| Crystal | Case | Method | Remark | Result |
|---|---|---|---|---|
| gas-phase reaction cyclo[C(CH2CH3)CH2CH2CH2CH] → cyclo[C(CH2CH3)CHCH2CHCH] + H2 | - | r2SCAN-D4//PBE0-D3(BJ) | not checked against measurements | reaction enthalpy ΔrH at T = 298 K 100.3 kJ mol⁻¹ |
| gaseous TaOF | name: fluorooxotantalum | PBE0-D3(BJ)//ωB97X-D3(BJ) | not checked against measurements; lacks the spin-orbit correction | vertical detachment energy of the anion 1.67 eV |